Simulation summary

LiCu3MnSe4 (P-43m) by DFT (r2SCAN) → lattice parameter along the a axis 5.674 Å
Fr2CrSe2 (Ibam), Cr-site Cu, 1 in 6 by DFT-PBEsol → energy of substitution -0.64 eV
Ga6AlN7 (Cm), neutral Ga-on-N antisite (site 2 of 7), 28-atom cell by r2SCAN+D3(BJ)-ATM (remark: doubtful: the moment doesn't fit the electron count, so bands are partly filled on this k-mesh) → total spin moment m_s of the cell 1.5 Bohr magnetons, largest atomic spin magnetic moment 0.247 Bohr magnetons
Ba2IrO4 (I4/mmm) by SevenNet-0 (machine-learned potential) → formation energy per atom -1.91 eV/atom
TaCrGe (P-62m) by DFT (r2SCAN) → formation energy per atom -0.17 eV/atom
CsNaCd2Sb2 (11-20) (P-3m1), 7.3 Å film by DFT (r2SCAN) → ionization potential 3.68 eV
BaAgBi (P-6m2) by hybrid DFT (HSE06) → density of states within about 0.4 eV of the Fermi energy 0.064 states/eV per atom
Ru2AgNi3 (Pm) by PBEsol+DMFT → largest screened d-shell local moment in the paramagnetic phase 0.419 Bohr magnetons, max. instantaneous d moment 1.604 Bohr magnetons, m*/m_band 1.605
A15 Mo3Ir, Mo-site Pd, 1 in 24 by AM05 → density of states within about 0.4 eV of the Fermi energy 0.940 states/eV per atom
Cd2Hg4Zn6Te5Se7 (C2) by Stillinger-Weber (force field) → S-wave velocity of the polycrystalline material 1.921 km/s, θ_D^el 212.0 K
KGaSb4 (Pnma), Ga-site Si, 1 in 8 by DFT-PBEsol → computed HOMO-LUMO energy gap ΔE_HL 0.000 eV
Co2NiCu3 (P3m1), (11-20) surface, 4.9 Å film by DFT (r2SCAN) → net magnetic moment μ 0.76 μB/atom